First-principles data

- Si5CGe4 (space group Cm), (010) surface, 3.7 Å film: DFT-HSE06 (remark: doubtful: it includes the strain energy of another functional's geometry) γ_surf 0.97 J/m²
- tetragonal Cs2PtHgBr6 (space group I4/mmm), (100)-oriented surface, 7.8 Å slab: PET-OMat-S (machine-learned potential) γ_surf 0.07 J/m²
- hexagonal HfNiGe (space group P6_3mc), (10-10)-oriented surface, 3.5 Å slab: SevenNet-0 (machine-learned potential) γ_surf 1.84 J/m²
- rhombohedral CoPt2Ni (space group R-3m), (11-20)-oriented surface, 6.7 Å slab: DFT-HSE06 (remark: doubtful: it includes the strain energy of another functional's geometry) γ_surf 1.99 J/m²
- tetragonal SrMgPd2Ga (space group I-4m2), (100)-oriented surface, 8.4 Å slab: HISS+SOC (remark: doubtful: it includes the strain energy of another functional's geometry) γ_surf 0.91 J/m²
- tetragonal Zr3Ti2Ag (space group P4/mmm), (110)-oriented surface, 8.7 Å slab: DFT-HSE06 (remark: doubtful: it includes the strain energy of another functional's geometry) γ_surf 1.65 J/m²
- hexagonal TaMo2CN2 (space group P-6m2), (11-20)-oriented surface, 7.2 Å slab: SevenNet-0 (machine-learned potential) γ_surf 1.96 J/m²
- orthorhombic BaAg5Ga2 (space group Immm), (010)-oriented surface, 7.5 Å slab: r2SCAN+D4 γ_surf 0.90 J/m²
- orthorhombic MnFeB3 (space group Cmcm), (001)-oriented surface, 5.9 Å slab: MACE-MPA-0 (machine-learned potential) γ_surf 2.40 J/m²
- NbMo2Pt (space group Ama2), (110) surface, 8.2 Å film: DFT-HSE06 (remark: doubtful: it includes the strain energy of another functional's geometry) γ_surf 2.70 J/m²
- monoclinic Mg2PdAu6 (space group C2/m), (010)-oriented surface, 3.9 Å slab: DFT-HSE06 (remark: doubtful: it includes the strain energy of another functional's geometry) γ_surf 1.13 J/m²
- triclinic Cu3Nb2O8 (space group P-1), (010)-oriented surface, 14.4 Å slab: vdW-DF2 (remark: not the ground state; doubtful: it includes the strain energy of another functional's geometry) γ_surf 2.05 J/m²
- orthorhombic SrCuO2, (100)-oriented surface, 5.4 Å slab: HISS (remark: doubtful: it includes the strain energy of another functional's geometry) γ_surf 1.15 J/m²
- trigonal ordered TaW4.5Mo0.5 (space group P-3m1), (10-10)-oriented surface, 7.8 Å slab: PET-MAD-S 1.6 (machine-learned potential) γ_surf 3.68 J/m²
- monoclinic Ba3Au4Cu2 (space group C2/m), (010)-oriented surface, 6.9 Å slab: DFT-PBEsol γ_surf 0.76 J/m²
- tetragonal K2MgGeS4 (space group I-42m), (100)-oriented surface, 3.8 Å slab: DFT-r2SCAN γ_surf 0.29 J/m²
- monoclinic Pb4SnSe5 (space group C2/m), (110)-oriented surface, 8.1 Å slab: r2SCAN+SOC (remark: doubtful: it includes the strain energy of another functional's geometry) γ_surf 0.33 J/m²
- hexagonal TiCu2 (space group P6/mmm), (10-10)-oriented surface, 3.6 Å slab: DFT-HSE06 (remark: doubtful: it includes the strain energy of another functional's geometry) γ_surf 1.98 J/m²
- monoclinic Cu2HfS2Se (space group C2/m), (100)-oriented surface, 9.2 Å slab: r2SCAN+SOC (remark: doubtful: it includes the strain energy of another functional's geometry) γ_surf 0.33 J/m²
- tetragonal ordered BeSe0.5Te0.5 (space group I-42d), (110)-oriented surface, 9.5 Å slab: SevenNet-l3i5 (machine-learned potential) γ_surf 0.37 J/m²
- rhombohedral Ta2W2Mo (space group R-3m), (0001)-oriented surface, 13.7 Å slab: r2SCAN+SOC γ_surf 3.51 J/m²
- cubic K3WS4 (space group I-43m), (001)-oriented surface, 7.6 Å slab: DFT-r2SCAN γ_surf 0.26 J/m²
- Zr6N2O (space group Pnnm), (001) surface, 9.7 Å film: HISS (remark: doubtful: it includes the strain energy of another functional's geometry) γ_surf 2.37 J/m²
- orthorhombic TiCo (space group Pnma), (100)-oriented surface, 10.4 Å slab: HISS (remark: doubtful: it includes the strain energy of another functional's geometry) γ_surf 2.58 J/m²